Computed values

Y2BiO5 (#2) was studied in r²SCAN+rVV10, where its volume equals 14 Å³ per atom. Within r2SCAN, Y3TcO7 (#20) is found to have a calculated band gap of 0.6 eV.